Compound  Symmetry  Case  Functional  Remark  Change in defect formation energy at +2% biaxial strain in the (001) plane for charge state 0 [meV]
α-quartz SiO2  P3_221  B_Si-Hf_Si complex, charge-state-specific ground-state geometry  DFT-HSE06  the supercell may bias an open shell's anisotropy; it may have changed its form; not checked against measurements  -36